First-principles data

compound & symmetry & system & theory & remark & result \\
\hline
Zr$_{3}$Mn$_{3}$Ge$_{2}$Si & P$\bar{6}$2m & (10$\bar{1}$0) surface plane, 17.0 Å film & HSEsol & - & calculated band gap 0.00 eV \\
CaMgP$_{2}$Se$_{6}$ & R3 & two-dimensional crystal, 3 layers & vdW-DF-cx & - & hole conductivity effective mass (directional harmonic mean) 0.821 m_0 \\
Hf$_{3}$ZrC$_{2}$N$_{2}$ & C2/m & - & BLYP & - & mean density of states in a window of roughly ±0.4 eV centred on E$_{F}$ 0.235 states/eV per atom \\
ErAl3C3 & P63/mmc & neutral Al vacancy (3-fold site), 42-atom cell & r2SCAN meta-GGA & - & mean density of states in a window of roughly ±0.4 eV centred on E$_{F}$ 0.140 states/eV per atom; spin polarisation near the Fermi level 17.89 %; total magnetization of the cell 15.58 μB; max. atomic spin moment m$_{s}$ 2.957 μB \\
Co$_{2}$HfSi$_{2}$ & Fmmm & - & HISS+SOC & - & calculated band gap 0.00 eV \\
Na$_{2}$HgBr$_{4}$ & Cmmm & - & evGW0@r2SCAN & - & calculated max. energy gap near E$_{F}$ 3.857 eV; calculated HOMO-LUMO gap 3.857 eV \\
Y$_{2}$Ni$_{2}$Te & P$\bar{6}$m2 & (11$\bar{2}$0) surface plane, 8.0 Å film & r2SCAN meta-GGA & - & mean density of states in a window of roughly ±0.2 eV centred on E$_{F}$ 0.722 states/eV per atom \\
GdScGe & I4/mmm & (100) surface, 6.3 Å film & HSE12s & - & mean density of states in a window of roughly ±0.2 eV centred on E$_{F}$ 0.544 states/eV per atom; spin polarisation near the Fermi level 43.59 %; max. atomic spin moment m$_{s}$ 7.496 μB \\
Rb$_{2}$PdH$_{4}$ & P4$_{2}$/mnm & (100) surface plane, 8.7 Å film & DFT (PBEsol) & - & conduction band minimum below the vacuum level 1.57 eV \\
GaAl$_{4}$As$_{4}$Sb & I$\bar{4}$m2 & - & HSE06 hybrid DFT & - & calculated min. direct gap 1.636 eV \\
RuIn3 & P42/mnm & - & HSE12s & - & calculated band gap 0.46 eV \\
indium bismuthide & P4/nmm & tellurium at the indium position (Te$_\text{In}$), 1 in 16 & PET-OMat-S (machine-learned potential) & doubtful: it relaxed to a cell whose proportions differ from the given one's by over 8% & substitutional energy 0.22 eV \\
TaNbMo10 & C2/m & - & r2SCAN meta-GGA & - & average distance between Ta and its 8 nearest neighbours 2.754 Å; average distance between Nb and its 8 nearest neighbours 2.750 Å \\
Ca2Pd2Au3 & C2/m & (110) surface, 12.0 Å film & HSE06 hybrid DFT & - & vacuum work function 3.20 eV \\
Ti$_{8}$C$_{5}$ & R$\bar{3}$m & chlorine at the carbon position (Cl$_\text{C}$) (site 2 of 3), 1 in 10 & HSE06 hybrid DFT & - & mean density of states in a window of roughly ±0.4 eV centred on E$_{F}$ 0.323 states/eV per atom \\
RbCuFCl2 & I4/mcm & (100) surface, 14.6 Å film & r2SCAN+D4 & doubtful: the k-mesh, or the interpolation on it, may be too coarse & mean density of states in a window of roughly ±0.2 eV centred on E$_{F}$ 0.223 states/eV per atom \\